HSE06+D3(BJ) gives HfO$_{5}$SeZr (Pm) a calculated electronic band gap of 1.95 eV.
r²SCAN predicts that the (11-20) surface of TiVInC (P63mc) (7.6 Å film) has a DOS within ~0.2 eV of E$_{F}$ of 0.611 states/eV per atom.
HSE06 gives a germanium dopant on a phosphorus site (GeP) in orthorhombic H$_{2}$KO$_{4}$P (on 1 of 4 sublattice sites) a calculated largest gap near E$_{F}$ of 4.301 eV, a calculated occupied-unoccupied gap of 2.158 eV, a net spin magnetization integrated over the cell of 1 μB and a highest spin moment of any atom of 0.405 μB. When undoped H2KO4P (I-42d) is measured, the optical gap is 7.0 eV (approximate one-photon absorption edge).
HSE06+D3(BJ) predicts that a sheet of TiSn2Pt2Se10 (C2/m) (2 layers) has an EA of 5.26 eV.
LDA gives a fluorine dopant on an oxygen site (FO) in Br$_{2}$OSr$_{2}$ (Ibam) (on 1 of 6 sublattice sites) a calculated largest gap near E$_{F}$ of 3.096 eV and a calculated occupied-unoccupied gap of 0.000 eV.
MACE-MPA-0 (machine-learned potential) gives a tin dopant on an indium site (SnIn) in InIr$_{2}$Nb$_{2}$ (P4/mbm) (on 1 of 6 sublattice sites) a substitution energy of -0.01 eV.
MACE-MPA-0 (machine-learned potential) predicts that Mg substituting for In in L12 Pt3In (Pm-3m) (1 in 8) has a substitution energy of -0.76 eV.
HISS predicts that a (11$\bar{2}$0) slab of LaPPd (P6$_{3}$/mmc) (8.5 Å thick film) has a calculated direct band gap of 0.781 eV.
HSE06 predicts that a sulfur dopant on a phosphorus site (SP) (9-fold site) in CaP$_{4}$Ru$_{6}$ (P$\bar{6}$m2) (on 1 of 12 sublattice sites) has a substitution energy of 1.65 eV.
PBEsol gives Mg$_{4}$S$_{2}$SeSnTe$_{2}$ (Pm) a formation energy per atom of -0.95 eV atom⁻¹.
r²SCAN gives a neutral potassium antisite on the indium site (KIn) in As$_{2}$InK$_{2}$Na (C2/c) (relative to the pure elements, supercell of 24 atoms) an energy of formation of 2.37 eV.
r²SCAN+D4 gives the (10-10) surface of CuAuO2 (P63/mmc) (10.3 Å film) (remark: doubtful: it includes the strain energy of another functional's geometry) a specific surface energy of 0.96 J/m2.
r²SCAN+D3(BJ)-ATM gives Cu$_{2}$La$_{3}$Sn$_{2}$ (Immm) a magnetic moment per atom of 0.12 Bohr magnetons per atom.
mBEEF predicts that an indium dopant on a tin site (InSn) (next to 3 Mg and 6 Yb) in MgSnYb (P31m) (on 1 of 9 sublattice sites) has a substitution energy of 0.84 eV.
HSE12s predicts that a (11$\bar{2}$0) slab of Br$_{2}$Li$_{4}$NNa (R$\bar{3}$m) (9.5 Å thick film) (remark: doubtful: it includes the strain energy of another functional's geometry) has a specific surface energy of 0.30 J/m2.
r²SCAN gives a (100) slab of AgBiSn (I4mm) (8.4 Å thick film) a DOS within ~0.2 eV of E$_{F}$ of 0.476 states/eV per atom.